Simulation summary

Within r²SCAN+rVV10, the reaction Al-N + H2 → Al-H + H-N of one molecule with one Al-N bond in amorphous AlN network (at one 2.06 Å bond picked as typical, with the attacked Al bonded to 4 N, and the leaving N to 5 Al at angles of 90°, 96°, 110° and 154° to the bond, in the product) (remark: a learned potential made the glass; other bonds change too; the molecule falls apart with no barrier) is found to have a q_Bader(attacked Al) of 2.35 e, a net Bader charge on the departing N of -2.01 e, a net Bader charge on the reacting molecule's attacking H of -0.78 e and a Bader charge on the transferred H atom of 0.36 e.

Within r²SCAN+rVV10, the reaction Al-O + H2 → Al-H + H-O of one molecule with one Al-O bond in amorphous Al2O3 network (with the unreacted molecule adjacent to a single typical 1.83 Å bond, target Al 5-fold coordinated by O, leaving O 3-fold by Al at 98° and 107° to the bond) (remark: a learned potential made the glass) is found to have a q_Bader(attacked Al) of 2.50 e, a net Bader charge on the departing O of -1.65 e, a net Bader charge on the reacting molecule's attacking H of -0.07 e and a Bader charge on the transferred H atom of 0.01 e.